DFT results

According to r2SCAN+rVV10, monoclinic copper cadmium germanium sulfide in #7 has a calculated band gap of 0.83 eV. Experiment gives Cu2CdGeS4 (orthorhombic, Pmn21) a band gap of 2.05 eV. At the r2SCANh level, orthorhombic Zn4Ti3Mo3O16 in #26 shows a magnetic moment of 0.00 μB per atom. At the DFT (r2SCAN) level, orthorhombic LaGaO3 in Pnma shows an electron effective mass of 0.48 electron masses. According to DFT (r2SCAN), cubic Sr2RhAu in #225 has a density of 7.78 g/cm³, an energy above competing phases of 128 meV/atom, a cohesive energy of 3.52 eV/atom and a states at Fermi level of 0.31 per eV per atom. According to r2SCAN+rVV10, monoclinic KAlTe2 in #15 has a formation energy of -0.94 eV per atom. According to r2SCAN+D3, orthorhombic Sb2OF4 in #44 has a density of 3.93 g/cm³ and an energy above competing phases of 83 meV/atom. According to DFT (r2SCAN), Pd2B in Pnnm has a root-mean-square Fermi velocity of 8.06 10⁵ m/s and a ratio of the middle to the lowest plasma frequency of 1.4. According to r2SCAN+rVV10, orthorhombic sodium stannite in #61 has a volume of 16.0 Å³ per atom. At the PBEsol, harmonic level, tetragonal KCd4As3 in #123 (element: K) shows a lowest optical phonon at Γ (negative if imaginary) by PBEsol of 40 cm⁻¹, a highest phonon at Γ without the LO shift by PBEsol of 179 cm⁻¹, a lowest phonon among the waves that double the cell (negative if imaginary) by PBEsol of 8 cm⁻¹, a most imaginary phonon (negative, or 0 if there is none) by PBEsol of 0 cm⁻¹, a top of the phonon spectrum by PBEsol of 186 cm⁻¹ and a mean phonon frequency by PBEsol of 100 cm⁻¹. At the DFT (r2SCAN) level, cubic LiPtZnAl in #216 shows a formation energy of -0.73 eV per atom. At the DFT (r2SCAN) level, double perovskite Ba2LuNbO6 shows a highest zone-centre line's slope with pressure of 7.12 cm⁻¹ per GPa, a highest zone-centre line's Grüneisen parameter of 1.36, a highest Raman-active line's slope with pressure of 7.12 cm⁻¹ per GPa, a least Grüneisen parameter of a zone-centre line above 50 cm⁻¹ of -0.60, a bulk modulus under hydrostatic pressure of 154 GPa and a highest vibration at Γ, without the longitudinal shift of 805 cm⁻¹. According to DFT (PBEsol), matlockite lead chlorofluoride has a formation energy of -1.81 eV per atom. In the lab, it shows a formation enthalpy of -534.7 kJ/mol (298 K). At the DFT (r2SCAN) level, monoclinic ordered Hf0.5Zr0.5O2 in #7 shows an electronic permittivity of 4.87, a lowest optical vibration at Γ of 124 cm⁻¹, a highest vibration at Γ, with the longitudinal shift of 790 cm⁻¹, a mean frequency of the polar vibrations of 230 cm⁻¹ and an ions' part of the static permittivity of 18.8. At the r2SCAN, from the optical spectrum level, tetragonal TlPbTe2Cl2 in #99 (wavelength: 1550, thickness: 10) shows a plasma energy of the free electrons of 5.29 eV. At the DFT (r2SCAN) level, orthorhombic Th2SiN4 in #70 shows a formation energy of -1.62 eV per atom. At the DFT (PBEsol) level, orthorhombic HfTiN in #65 shows a phonon-limited resistivity at 300 K along the best direction of 14.95 μΩ cm, a ratio of the highest to the lowest resistivity by direction of 3.01, a phonon-limited resistivity at 77 K by Ziman's formula of 2.67 μΩ cm, a rise of the phonon-limited resistivity with temperature at 300 K of 0.42 % per K, a Drude lifetime of the electrons at 300 K of 12.8 fs and a plasma energy in PBEsol of 3.78 eV.